Calculated properties

Calculations on Cu3Sn2Sb (P4/mmm) with DFT-LDA yield a formation energy of 0.32 eV/atom.

With HSE06 hybrid DFT, we obtain for YFe₂CoC (No. 123) a formation energy of 0.03 eV/atom.